Task: estimate the PET-OMAD-S (machine-learned potential) result for In4Al2P5As in P3m1, #156 (biaxial ε∥ = -0.8%, (0001) plane).
Answer: cell volume per atom 23.8 Å3/atom

Q: What does MS1 give for L12 FePd3 (AFM, alternating (001) planes)?
A: The cell volume per atom is 14.1 Å3/atom.

Task: estimate the DFT (r2SCAN) result for MgHf4TiNi6 in Imm2, #44.
Answer: cell volume per atom 15.1 Å3/atom

Q: What does DFT (r2SCAN) give for Sc9Al3O2 in P-3m1, #164 (uniaxial strain ε = -3.6% along [11-20])?
A: The cell volume per atom is 18.0 Å3/atom.